Simulation summary

Compound & Symmetry & Case & Theory & Cell volume per atom [Å3/atom] \\
\hline
Ca2MoO4 & Pbca & spin polarization neglected & r2SCAN & 13 \\
NaGaOS & Cmcm & - & r2SCAN+rVV10 & 16 \\
NaCa15Y31GeO64 & Cm & - & r2SCAN & 16 \\
Li2MgSiTe4 & I-42m & - & r2SCAN+rVV10 & 30 \\
Y3SbO7 & Cmcm & - & r2SCAN & 13 \\
BaLaAg10 & Pmmm & - & r2SCAN & 22 \\
Sc11Ge10 & I4/mmm & - & r2SCAN & 19 \\
ThGaAl44Si14 & P4/m & - & r2SCAN & 16 \\
La2Mn3O9 & P-3c1 & - & r2SCAN & 11 \\
LaMn2AuTe2O12 & P-1 & - & r2SCAN+U & 14 \\
GeB2O4 & Ama2 & - & r2SCAN & 9 \\
Nb3Pd2Te & I4/mmm & - & r2SCAN & 20 \\